First-principles data

PET-MAD-S 1.6 (machine-learned potential) run on KAgO in I4/mmm, applied [110]–[001] shear of +3% finished: E_strained − E_unstrained = 0.567 meV/atom, shear stress component = 0.278 GPa
Stillinger-Weber (force field) run on ordered Cd0.75Zn0.25Se in P3m1, applied [11-20]–[1-100] shear of +4.5% finished: E_strained − E_unstrained = 5.502 meV/atom, shear stress component = 1.479 GPa
PBEsol run on half-Heusler LiMgP, -0.5% uniaxial strain parallel to [110] finished: E_strained − E_unstrained = 0.165 meV/atom, tension-positive uniaxial stress = -0.523 GPa
PET-OMat-S (machine-learned potential) run on AgPd in P3m1, -1.2% biaxial strain in the (11-20) plane finished: E_strained − E_unstrained = 2.611 meV/atom, average in-plane stress (tensile positive) = -2.081 GPa
PET-MAD-S 1.6+D3(BJ) (machine-learned potential) run on ZnS (zinc(II) sulfide) in P6_3mc, under biaxial strain of -0.8% in the (0001) plane finished: E_strained − E_unstrained = 1.230 meV/atom, average in-plane stress (tensile positive) = -1.292 GPa
PBEsol run on Ag2NiSn in P4/nmm, under biaxial strain of +2% in the (110) plane (remark: doubtful) finished: E_strained − E_unstrained = 5.179 meV/atom
SevenNet-l3i5 (machine-learned potential) run on RuPtInSb in Cm, under biaxial strain of -1.2% in the (001) plane finished: E_strained − E_unstrained = 2.356 meV/atom, average in-plane stress (tensile positive) = -1.552 GPa
r2SCAN run on InScAl2O6 in P2_1/c, under biaxial strain of +1% in the (001) plane finished: E_strained − E_unstrained = 1.947 meV/atom, average in-plane stress (tensile positive) = 2.805 GPa
PBEsol run on K2BaSnO4 in C2/m, under biaxial strain of +2.4% in the (100) plane finished: E_strained − E_unstrained = 8.604 meV/atom, average in-plane stress (tensile positive) = 3.377 GPa
r2SCAN run on LaYAl2O6 in R32, under biaxial strain of +0.75% in the (10-10) plane (remark: doubtful: the cells may differ in a second way, such as a distortion that only some of them made, so their differences needn't come from the stated change) finished: E_strained − E_unstrained = 0.559 meV/atom, average in-plane stress (tensile positive) = 2.882 GPa
PBEsol run on 4H-SiC in P63mc, +1% uniaxial strain along [0001] finished: E_strained − E_unstrained = 1.622 meV/atom, tension-positive uniaxial stress = 5.264 GPa
SevenNet-0 (machine-learned potential) run on Cu2NiPbS4 in I-4, ε = +1.6% along [001], all other strain components zero finished: E_strained − E_unstrained = 0.997 meV/atom, tension-positive uniaxial stress = 0.990 GPa
PBEsol run on Ba2SrTi3O9 in Cmmm, -1.2% uniaxial strain parallel to [100] finished: E_strained − E_unstrained = 1.748 meV/atom, tension-positive uniaxial stress = -3.582 GPa
PET-OMAD-S (machine-learned potential) run on ordered Cd0.5Hg0.5S0.5Te0.5 in R3m, under biaxial strain of +3% in the (0001) plane finished: E_strained − E_unstrained = 12.62 meV/atom, average in-plane stress (tensile positive) = 2.172 GPa
PBEsol run on KAsO2 (potassium metaarsenite) in Pbcm, under biaxial strain of +1% in the (100) plane finished: E_strained − E_unstrained = 0.799 meV/atom, average in-plane stress (tensile positive) = 0.885 GPa
PET-OMAD-S (machine-learned potential) run on ScTi3N4 in Pm-3m, +2% biaxial strain in the (001) plane, other dimensions held finished: E_strained − E_unstrained = 13.44 meV/atom, average in-plane stress (tensile positive) = 10.60 GPa
r2SCAN run on TiMo3CN3 in P3m1, under biaxial strain of -2.25% in the (11-20) plane (remark: doubtful) finished: E_strained − E_unstrained = 24.11 meV/atom
PET-OMat-S (machine-learned potential) run on NiFe in R-3m, under biaxial strain of +1.5% in the (0001) plane, other dimensions fixed finished: E_strained − E_unstrained = 5.738 meV/atom, average in-plane stress (tensile positive) = 5.348 GPa
PBE+D3(BJ) run on Ta2MoReS8 in Cm, under biaxial strain of -1.2% in the (100) plane finished: E_strained − E_unstrained = 4.510 meV/atom, average in-plane stress (tensile positive) = -3.200 GPa
PET-MAD-S 1.6 (machine-learned potential) run on BaHfGe2Cl in Cc, +1.2% uniaxial strain along [100] finished: E_strained − E_unstrained = 0.595 meV/atom, tension-positive uniaxial stress = 0.648 GPa
PET-OMat-S (machine-learned potential) run on ScN (scandium mononitride) in P6_3/mmc, under biaxial strain of -1.5% in the (0001) plane finished: E_strained − E_unstrained = 6.484 meV/atom, average in-plane stress (tensile positive) = -5.294 GPa
HSE06 run on KFeTe2 in C2/c, +3% biaxial strain in the (010) plane, other dimensions held (remark: doubtful: it includes the strain energy of another functional's geometry) finished: E_strained − E_unstrained = -7.602 meV/atom
LDA run on GeSb2S4 in R3m, ε = +4.5% along [11-20], all other strain components zero finished: E_strained − E_unstrained = 14.10 meV/atom, tension-positive uniaxial stress = 4.483 GPa
r2SCAN run on InGaSSe, sheet, +1% biaxial strain in its plane finished: E_strained − E_unstrained = 1.565 meV/atom, average in-plane stress σ2D (+ tensile, − compressive) = 0.865 N/m
SevenNet-0 (machine-learned potential) run on KLaAu4O8 in I-4, under biaxial strain of -1% in the (001) plane finished: E_strained − E_unstrained = 1.076 meV/atom, average in-plane stress (tensile positive) = -1.174 GPa
LDA run on ordered Sc0.75In0.25N in C2/m, under biaxial strain of +2% in the (001) plane, other dimensions fixed finished: E_strained − E_unstrained = 13.93 meV/atom, average in-plane stress (tensile positive) = 9.415 GPa
PET-OMat-S (machine-learned potential) run on ordered Ge0.5Si0.5O2 in I4_1md, ε = +2.25% along [001], all other strain components zero finished: E_strained − E_unstrained = 7.783 meV/atom, tension-positive uniaxial stress = 12.14 GPa
PBEsol run on Cu2S (cuprous sulfide) in Pn-3m, under biaxial strain of -3% in the (001) plane finished: E_strained − E_unstrained = 0.559 meV/atom, average in-plane stress (tensile positive) = -0.111 GPa
PET-OMat-S+D3(BJ) (machine-learned potential) run on anatase titania, -2% uniaxial strain parallel to [110] finished: E_strained − E_unstrained = 2.410 meV/atom, tension-positive uniaxial stress = -3.251 GPa
PBEsol run on ordered KTa0.5Nb0.5O3 in Pm, under biaxial strain of -0.75% in the (001) plane finished: E_strained − E_unstrained = 1.366 meV/atom, average in-plane stress (tensile positive) = -2.440 GPa
PET-OMat-S (machine-learned potential) run on MnFe4Pd2Ni3 in P4mm, +2.25% uniaxial strain along [100] finished: E_strained − E_unstrained = 3.677 meV/atom, tension-positive uniaxial stress = 3.333 GPa
PBE run on Ni4GeSi3 in Pm, +2.4% biaxial strain in the (010) plane, other dimensions held (remark: doubtful) finished: E_strained − E_unstrained = 13.41 meV/atom